DFT results

r2SCAN run on cubic OsAl (space group Pm-3m), Al_Os–V_Os defect complex (remark: not checked against measurements; uses lower magnetic states in which it wasn't relaxed) finished: E_bind (isolated defects minus complex) for Os vacancy and Al on Os's site = 0.21 eV
ωB97X-D3(BJ) run on gaseous ICl3, name: iodine trichloride finished: Hirshfeld atomic charge of I = 0.52 e, minimum Hirshfeld atomic charge q(Cl) = -0.25 e, most positive Cl net atomic charge by Hirshfeld partitioning = -0.02 e
transition-state theory on rev-vdW-DF2//r2SCAN+rVV10 run on a-SiO2 with a surface OH coverage of 4.1 per nm², reaction CHO2* + H2O → HCOOH + OH* at a full inhibitor layer of HCOOH (bound by HCOOH + OH* → CHO2* + H2O; 4.1 per nm²), 1.45 nm² cell, gas at 10 Pa (remark: r2SCAN+rVV10 missed its lab check on layers' densities and losses; one patch of a glass that a learned potential made; the loss may only thin the layer; the reference surface relaxed to a lower form; the slab has a lower form) finished: log10 of the site-normalised net rate (s⁻¹) at 150 °C, parallel reactions not considered = 1.1, log10 of the site-normalised net rate (s⁻¹) at 250 °C, parallel reactions not considered = 0.9, log10 of the site-normalised net rate (s⁻¹) at 350 °C, parallel reactions not considered = 0.8, log10 of the site-normalised net rate (s⁻¹) at 450 °C, parallel reactions not considered = 0.7
r2SCAN ΔSCF on r2SCAN+rVV10 geometries run on bare W(110), Ga atom (in C4H10Ga; bonded to 2 C, and to 4 W of the surface) of reacted GaEt3 (split into C4H10Ga (on W) and C2H5 (on W)), coverage 0.88 per nm² (remark: its lab check passed, but had no case like this; its calibration, in a metal, may not carry over; other products may be lower) finished: Ga 2p3/2 BE (vs. EF, one-point calibration to experiment) = 1116.07 eV
LAK on r2SCAN geometries run on amorphous In-Ga-Zn oxide (In:Ga:Zn = 5:1:6), O atom (bonded to 2 In, 1 Ga and 1 Zn at 1.87 to 2.30 Å), defect-free, quenched sample 4 (remark: such values missed their lab check; a learned potential made the glass) finished: electric quadrupole coupling constant C_Q of the O-17 nucleus = -2.48 MHz
ωB97M-V//PBE0-D3(BJ) run on gas-phase reaction AlCl2(OiPr) → AlCl2(OH) + propene (remark: not checked against measurements) finished: reaction enthalpy ΔHr at T = 298 K = 59.1 kJ/mol, reaction Gibbs free energy at 298 K and 1 bar = 5 kJ/mol, reaction Gibbs free energy at 500 K and 1 bar = -34 kJ/mol, reaction Gibbs free energy at 700 K and 1 bar = -74 kJ/mol
scalar-relativistic Hartree-Fock run on neutral Na atom interacting with a neutral Mo atom in vacuum, lowest electronic state found, relative to the separate atoms (remark: not checked against measurements) finished: energy relative to the separated atoms at R = 1.8 Å = 5.367 eV, energy relative to the separated atoms at R = 2 Å = 2.986 eV, energy relative to the separated atoms at R = 2.2 Å = 1.673 eV, energy relative to the separated atoms at R = 2.4 Å = 0.906 eV, energy relative to the separated atoms at R = 2.6 Å = 0.452 eV
optB88-vdW//rev-vdW-DF2 run on CH2CH2OH* → CHCH2OH* + H* on Ru(0001) (remark: the same calculation in rev-vdW-DF2 missed its lab check) finished: activation barrier relative to the adsorbed reactant = 0.39 eV